First-principles data

Q: What does PBEsol give for the (010) surface of TiNiGe in Pnma (3.7 Å film)?
A: The workfunction is 4.5 eV.

Task: estimate the PBE+D4 result for a sheet of In2TeSe in R3m (1 layer).
Answer: direction-averaged hole mass mh (harmonic mean) 0.221 m_0

Q: What does LDA give for the (0001) surface of Rh3Al in P63/mmc (4.3 Å film)?
A: The workfunction is 5.0 eV.

Task: estimate the PBEsol result for a (0 1 0)-oriented surface of digold trioxide in Fdd2, #43 (13.0 Å film).
Answer: EA 6.0 eV

Task: estimate the PBEsol result for TiMoCS in P-6m2, #187.
Answer: DOS within ~0.4 eV of EF 0.494 states/eV per atom

Q: What does PBE give for ordered Ga0.8Al0.2As in I-4, #82?
A: The cell parameter a is 9.110 Å and the length of lattice vector c is 5.761 Å.

Q: What does PBE give for a nitrogen-on-oxygen substitution (next to 1 Zr) in PZT 50/50 in I4mm, #107 (1 in 18)?
A: The net spin magnetisation per cell is 1 μB and the maximum site-projected spin moment is 0.854 μB.

Task: estimate the PET-OMAD-S (machine-learned potential) result for a neutral N vacancy (site 2 of 3) in TiMo3CN3 in P3m1 (32-atom cell, from the pure elements).
Answer: E_form 3.0 eV

Q: What does vdW-DF-cx give for the (001) surface of PdSn4 in Ccce (12.8 Å film) (remark: doubtful: it includes the strain energy of another functional's geometry)?
A: The surface energy is 0.9 J m⁻².

Q: What does PBEsol give for ordered Sn0.75Ge0.25O2 in Immm, #71?
A: The mixing energy relative to SnO2 and GeO2 in the P42/mnm structure is 29.60 meV per atom.

Task: estimate the PBE+D3(BJ) result for a two-dimensional (2D) nanosheet of MoSeTe in Pnma, #62 (2 layers) (remark: doubtful).
Answer: DOS within ~0.2 eV of EF 0.230 states/eV per atom

Q: What does PBEsol give for a (0 1 0)-oriented surface of PtPd3Ni2Si3 in Amm2, #38 (10.6 Å film)?
A: The surface energy is 2.1 J m⁻².

Q: What does r2SCAN give for a (0 1 0)-oriented surface of TaNbAsP in Pc, #7 (9.6 Å film)?
A: The workfunction is 4.0 eV.

Q: What does PW91 give for a (11-20)-oriented surface of ordered Cd0.5Zn0.5Se in P3m1, #156 (6.2 Å film)?
A: The ionization potential is 5.9 eV.

Task: estimate the MACE-MPA-0 (machine-learned potential) result for a (0 1 0)-oriented surface of Fe2Co2PtNi in Amm2, #38 (7.3 Å film).
Answer: surface energy 2.2 J m⁻²

Q: What does PBE give for the (110) surface of CuBS2 in I-42d (3.5 Å film) (remark: doubtful: it includes the strain energy of another functional's geometry)?
A: The surface energy is 0.1 J m⁻².